monoclinic Ag₄CdSi₂S₇ [Cc, no. 9] / DFT-r2SCAN (remark: signs depend on the cell's orientation) / piezoelectric modulus d11 -1.9 pC/N / piezoelectric modulus d12 -5.6 pC/N / piezoelectric modulus d13 6.4 pC/N / piezoelectric modulus d15 5.9 pC/N / piezoelectric modulus d24 -11.1 pC/N / piezoelectric modulus d26 -11.8 pC/N
Ga2Te3 [Cc] / r²SCAN+rVV10 and r²SCAN (remark: signs depend on the cell's orientation) / piezoelectric modulus d31 -0.6 pC/N / piezoelectric modulus d32 -1.4 pC/N / piezoelectric modulus d33 -0.3 pC/N / piezoelectric modulus d35 -0.1 pC/N
trigonal BaPdTeO₆ [P312, no. 149] / DFT-r2SCAN (remark: signs depend on the cell's orientation) / piezoelectric modulus d14 -5.0 pC/N / piezoelectric modulus d22 -4.2 pC/N
tetragonal ordered AlSb₀.₅P₀.₅ [I4̄2d, no. 122] / r²SCAN+rVV10 and r²SCAN (remark: signs depend on the cell's orientation) / piezoelectric modulus d14 0.8 pC/N / piezoelectric modulus d36 0.9 pC/N
triclinic Cu₃Fe₄V₆O₂₄ [P1, no. 1] / r²SCAN+U and HSE06 (remark: signs depend on the cell's orientation) / piezoelectric modulus d21 -0.4 pC/N / piezoelectric modulus d22 0.2 pC/N / piezoelectric modulus d23 0.6 pC/N / piezoelectric modulus d24 2.3 pC/N / piezoelectric modulus d25 -1.1 pC/N / piezoelectric modulus d26 -1.1 pC/N
tetragonal ordered Hg₀.₅Cd₀.₅S [I4̄2d, no. 122] / r²SCAN+rVV10 and r²SCAN (remark: signs depend on the cell's orientation) / piezoelectric modulus d14 22.1 pC/N / piezoelectric modulus d36 25.0 pC/N
tetragonal ScTaNbO₆ [P4₂nm, no. 102] / r²SCAN and HSE06 (remark: signs depend on the cell's orientation) / piezoelectric modulus d15 2.9 pC/N / piezoelectric modulus d31 -0.8 pC/N / piezoelectric modulus d33 0.6 pC/N
Hg2GeSiP4 [I-4] / DFT-r2SCAN (remark: signs depend on the cell's orientation) / piezoelectric modulus d14 4.4 pC/N / piezoelectric modulus d15 0.2 pC/N / piezoelectric modulus d31 -0.3 pC/N / piezoelectric modulus d36 -4.7 pC/N